DFT results

NaGe2 (P-3m1), on the lattice of SrGe2 / PET-OMAD-S (machine-learned potential) (remark: without LO-TO splitting) / highest zone-center phonon 229 cm-1